{"formula": "monoclinic WNi₂Ir₂", "sg": "#12", "xc": "DFT (r2SCAN)", "W 5d orbital occupancy per atom": 4.9, "occupied W 5d band center relative to the Fermi level [eV]": -3.56, "Ni 3d orbital occupancy per atom": 8.8, "occupied Ni 3d band center relative to the Fermi level [eV]": -2.05, "Ir 5d orbital occupancy per atom": 7.9, "occupied Ir 5d band center relative to the Fermi level [eV]": -3.77}
{"formula": "hexagonal Hf₅ZnIn₃", "sg": "#193", "xc": "DFT (r2SCAN)", "In 5p orbital occupancy per atom": 2.5, "occupied In 5p band center relative to the Fermi level [eV]": -2.32}